Calculated properties

Q: What does DD-r²SCANH with spin-orbit coupling give for Li<sub>2</sub>CuVO<sub>4</sub> (Pmn2<sub>1</sub>, #31)?
A: The difference between the lowest direct and fundamental band gaps (E<sub>dir</sub> − E<sub>g</sub>) in DD-r2SCANH is 0.10 eV.

Task: estimate the DD-r²SCANH with spin-orbit coupling result for tetragonal NaLuHf2O4F4 (I-42m).
Answer: difference between the lowest direct and fundamental band gaps (E<sub>dir</sub> − E<sub>g</sub>) in DD-r2SCANH 0.25 eV

Task: estimate the DD-r²SCANH with spin-orbit coupling result for AgScS<sub>2</sub> (R3m, #160).
Answer: difference between the lowest direct and fundamental band gaps (E<sub>dir</sub> − E<sub>g</sub>) in DD-r2SCANH 0.80 eV

Q: What does DD-r²SCANH with spin-orbit coupling give for LiBaP<sub>7</sub> (R3m, #160)?
A: The difference between the lowest direct and fundamental band gaps (E<sub>dir</sub> − E<sub>g</sub>) in DD-r2SCANH is 0.09 eV.

Task: estimate the DD-r²SCANH with spin-orbit coupling result for CaMg<sub>2</sub>TeO<sub>6</sub> (R3, #146).
Answer: difference between the lowest direct and fundamental band gaps (E<sub>dir</sub> − E<sub>g</sub>) in DD-r2SCANH 0.17 eV

Q: What does DD-r²SCANH give for Li(NH<sub>3</sub>)Cl (P2<sub>1</sub>, #4)?
A: The difference between the lowest direct and fundamental band gaps (E<sub>dir</sub> − E<sub>g</sub>) in DD-r2SCANH is 0.00 eV.

Task: estimate the DD-r²SCANH result for V2O5 (C2/m).
Answer: difference between the lowest direct and fundamental band gaps (E<sub>dir</sub> − E<sub>g</sub>) in DD-r2SCANH 0.18 eV

Task: estimate the DD-r²SCANH with spin-orbit coupling result for delafossite-type CuNbN<sub>2</sub>.
Answer: difference between the lowest direct and fundamental band gaps (E<sub>dir</sub> − E<sub>g</sub>) in DD-r2SCANH 0.32 eV